* BaYIn2 in P4/mmm, No. 123: PET-OMat-S (machine-learned potential) elastic tensor component C11 35.90 GPa, elastic tensor component C12 36.96 GPa, elastic tensor component C13 25.71 GPa, elastic tensor component C33 56.69 GPa, elastic tensor component C44 27.40 GPa
* La2ScTe2S2 in I4/mmm, (100) surface, 11.9 Å film: hybrid DFT (HSE06) theoretical energy band gap 0.0 eV
* BaY3Ru in Pmma: PET-MAD-S 1.6 (machine-learned potential) lowest ω_opt(Γ) (< 0 if imaginary) 39.29 cm^-1
* GaAsS3Se in P1, neutral He interstitial, 36-atom cell: HSE12 theoretical width of the largest electronic gap close to E_F 2.840 eV, theoretical HOMO-LUMO gap 2.840 eV
* TiNb5Mo6 in Immm, No. 71: r2SCAN+SOC electronic DOS in a window of about ±0.4 eV centered on the Fermi energy 0.856 states/eV per atom
* Rb2SrSnTe4 in I-42m, No. 121: EV93 theoretical energy band gap 1.6 eV
* SrZnGa2 in Cmcm: r2SCAN+D3(BJ) atomic volume 21 Å³/atom
* CaMnOS in Cmc21, (100) surface, 3.7 Å film: r2SCAN+rVV10 (remark: not the ground state; doubtful: the cells may differ in a second way, such as a distortion that only some of them made, so their differences needn't come from the stated change) conduction band minimum below the vacuum level 2.4 eV